Within G0W0 from r2SCAN, with the vacuum from r2SCAN, a (010) slab of ZnIn2GeN4 (Pc, #7) is found to have an IP (G0W0, most stable surface) of 6.20 eV and a depth of the G0W0 conduction band minimum below the vacuum level at the most stable surface of 4.58 eV.

The (01-18) surface of Zr4CN3 (R-3m) was studied in DFT (r2SCAN), where its O adsorption energy (r2SCAN) equals -1.165 eV.

Within hybrid DFT (HSE06), CaMn4O8 (P-1, #2) is found to have a computed bandgap of 2.23 eV.

Within DFT-PBEsol, a (11-2) slab of ordered Ta2.5Nb0.5C2 (C2/m, #12) is found to have a work function φ of 4.02 eV.

Within the study of doping limits (r2SCAN, against HSE06's band edges), Ba2Ta2O7 (Cmcm, #63) is found to have an n-type doping limit below the CBM of 0.14 eV and a p-type dopability limit above the valence band edge of 2.07 eV.

Within DFT (r2SCAN), NaZn2O(BO3) (P2_1/c, #14) is found to have a ρ_calc of 4.02 g/cc, a decomposition energy (negative if stable) of 48 meV/atom and a cohesive energy of the solid of 4.68 eV atom⁻¹.

Within r2SCAN+rVV10, MnPSe3 (R-3, #148) is found to have a cell volume per atom of 23.4 Å^3/atom.

Within DFT (r2SCAN), the (103) surface of ThPd2Si2 (I4/mmm) is found to have a γ_surf of 1.43 J/m².

double perovskite NaCa2IO6 was studied in hybrid DFT (HSE06), where its computed bandgap equals 5.05 eV.

Within r2SCAN, harmonic, SrTeO4 (Pbcn, #60) is found to have a r2SCAN wavenumber of the lowest Γ-point optical phonon (negative when imaginary) of 45 1/cm, a r2SCAN wavenumber of the highest optical mode at Γ excluding the non-analytical term of 789 1/cm, a lowest r2SCAN vibrational frequency among modes that double the unit cell (negative for an imaginary mode) of 23 1/cm, a max. imag. phonon freq. (r2SCAN, listed as negative, 0 if none) of 0 1/cm, an upper limit of the r2SCAN phonon spectrum of 792 1/cm and an average phonon frequency (r2SCAN) of 362 1/cm.

CaPr2Te4 (I-42d, #122) (U: 5, valence: 3) was studied in r2SCAN+U, with Pr³⁺ and U = 5 eV, where its uppermost filled 4f level position calculated with r2SCAN + Hubbard U equals -4.6 eV and its lowest empty 4f level in r2SCAN+U equals 1.5 eV.

A (111) slab of Nb5Ge4 (Pnma, #62) was studied in DFT (r2SCAN), where its work function φ equals 4.37 eV.